Simulation summary

PBE0@PBE run on GeSiN2O [Cc, #9], biaxially strained by +1.5% in the (100) plane, cell otherwise fixed finished: theoretical Eg = 5.69 eV
HSEsol run on VN [I4/mmm, #139], same cell size and shape as CrN finished: maximum local spin moment = 1.252 μ_B
GGA-PBEsol run on Zr2Ti3N5 [Immm, #71] finished: D(E) averaged from about 0.2 eV below to about 0.2 eV above EF = 0.371 states/eV per atom
GGA-PBEsol run on In3P2As [P3m1] finished: volume per atom = 26.3 Å3/atom